Simulation summary

Crystal & Symmetry & Case & Functional & Remark & Result \\
\hline
β-Si3N4 & - & manganese on the silicon site (Mn_Si), net spin 4 μB at charge -1 and 5 μB at charge -2 & DD-r2SCAN & - & ε(−/2−) − E_v 3.23 eV; E_c − ε(−/2−) 3.72 eV \\
Cu on Se's site in free-standing monolayer 2H-WSe2 & - & - & r2SCAN+rVV10+SOC & such values missed their lab check & ε(+/0) − E_v 0.19 eV; E_c − ε(+/0) 1.22 eV; charge-state transition energy E(+1/0) on the absolute vacuum scale -4.90 eV; ε(0/−) − E_v 1.16 eV; E_c − ε(0/−) 0.25 eV; charge-state transition energy E(0/-1) on the absolute vacuum scale -3.92 eV \\
Si & - & substitutional vanadium atom & HSE06 hybrid DFT & not converged with the cell's size; less sure for a partly filled d or f shell; this method missed its lab check & ε(0/−) − E_v 0.43 eV; E_c − ε(0/−) 0.71 eV \\
beta-Ga2O3 & C2/m, monoclinic & mercury on the gallium site (Hg_Ga), in its lowest form at each charge & HSE06 hybrid DFT & not checked against measurements & ε(0/−) − E_v 1.62 eV; shift per unit pressure of the (0/-1) defect level measured from the valence band edge, E_T − E_V 17 meV/GPa; pressure coefficient of the (0/-1) transition level relative to the conduction band, as depth below the CBM 30 meV/GPa \\